Q: What does DFT (r2SCAN) give for TiTaCN in R3m?
A: The density of states within about 0.2 eV of the Fermi level is 0.316 states/eV per atom and the mean Fermi velocity is 7.049 10⁵ m/s.

Q: What does rSCAN give for GeSi7 in R3 (under -1.5% of biaxial strain in the (0001) plane ({111} on the underlying cubic axes))?
A: The density of states within about 0.4 eV of the Fermi level is 0.098 states/eV per atom.

Q: What does DFT (PBE) give for a sheet of Cd2I3Cl?
A: The ionization potential is 6.52 eV.

Task: estimate the SevenNet-0 (machine-learned potential) result for I substituting for Se (next to 3 Cd and 1 Zn) in CdZnSe2 in P3m1 (1 in 18).
Answer: substitution energy 0.25 eV

Task: estimate the rev-vdW-DF2 result for the (001) surface of CrB in Cmcm (4.3 Å film) (remark: doubtful: it includes the strain energy of another functional's geometry).
Answer: surface energy 4.24 J/m²

Task: estimate the DFT (LDA) result for the (11-20) face of AlInPSb in No. 160 (10.7 Å thick film).
Answer: ionization potential 5.21 eV

Q: What does DFT (PBEsol) give for an arsenic dopant on a sulfur site in Cd3SSe2 in No. 164 (1 of 4 replaced) (remark: doubtful)?
A: The density of states within about 0.4 eV of the Fermi level is 0.263 states/eV per atom.

Task: estimate the DFT (PBE) result for nickeline (AsNi) in No. 194.
Answer: lattice constant a 3.648 Å, lattice constant c 5.050 Å, density 7.626 g/cm³, mean distance to the nearest neighbour 2.455 Å and shortest distance between two atoms 2.455 Å
As measured, it has a = 3.61, c = 5.03 Å (AsNi type) and a density of 7.784 g/cm³ (niccolite, 298 K).

Task: estimate the DFT (PBEsol) result for an atomically thin sheet of PtSe2Te2Ti (remark: doubtful).
Answer: work function 4.96 eV

Task: estimate the DFT (PBE) result for a germanium dopant on an arsenic site in zinc-blende AsGa in No. 216 (1 of 16 replaced).
Answer: lattice constant a 5.746 Å, mean distance from the doped site to its 4 nearest neighbours 2.451 Å and change in volume per atom 0.100 %

Task: estimate the PET-OMat-S (machine-learned potential) result for the (11-20) face of CGe2Si3 in No. 156 (3.6 Å thick film).
Answer: surface energy 0.53 J/m²

Task: estimate the PBE+D3(BJ) result for the (10-10) surface of Ge3Sn in P-3m1 (14.4 Å film, hydrogen-capped).
Answer: ionization potential 4.29 eV

Task: estimate the DFT (PBE) result for the (11-20) face of N2NbTa in No. 187 (7.4 Å thick film).
Answer: density of states within about 0.2 eV of the Fermi level 0.478 states/eV per atom

Task: estimate the mBJ result for Al2B3N4P in No. 8.
Answer: computed gap between filled and empty levels 1.181 eV

Task: estimate the DFT (LDA) result for a slab model of the (100) surface of GePt2Si (thickness ≈ 7 Å, indexed as {110} in the underlying tetragonal cell).
Answer: density of states within about 0.2 eV of the Fermi level 0.271 states/eV per atom

Task: estimate the SCAN result for an aluminum dopant on a silicon site (site 2 of 2) in C2MoSi in No. 156 (1 of 8 replaced) (remark: doubtful: it includes the strain energy of another functional's geometry).
Answer: substitution energy 0.49 eV

Task: estimate the DFT (PBEsol) result for the (10-10) face of Al2NP in No. 166 (5.4 Å thick film).
Answer: surface energy 0.93 J/m²

Task: estimate the DFT (PBEsol) result for the (11-20) face of In3P2Sb in No. 156 (4.3 Å thick film).
Answer: ionization potential 5.18 eV

Q: What does DFT (r2SCAN) give for a slab model of the (001) surface of NSc (~14 Å thick, outermost Sc replaced by In)?
A: The computed smallest direct gap is 0.644 eV.

Task: estimate the DFT (LDA) result for alpha-quartz GeO2.
Answer: lattice constant a 4.889 Å, lattice constant c 5.627 Å and density 4.475 g/cm³
Measurements on it find a = 4.972, c = 5.648 Å (quartz type) and a density of 4.23 g/cm³ (hexagonal, 298 K).

Task: estimate the DFT (PBE) result for the (100) face of orthorhombic perovskite O3ScY (8.6 Å thick film).
Answer: computed band gap 3.28 eV
Measurements on O3ScY (amorphous) find a band gap of 6.0 eV (film).

Task: estimate the rev-vdW-DF2 result for an atomically thin sheet of BiGeSbTe4 in No. 12 (number of layers: 1).
Answer: electron affinity 4.34 eV

Task: estimate the DFT (PBEsol) result for the (11-20) face of CInTi2 MAX phase (7.8 Å thick film).
Answer: density of states within about 0.2 eV of the Fermi level 0.859 states/eV per atom

Task: estimate the RPBE result for the (11-20) face of CoCu in No. 187 (8.6 Å thick film).
Answer: net moment 0.82 μB per atom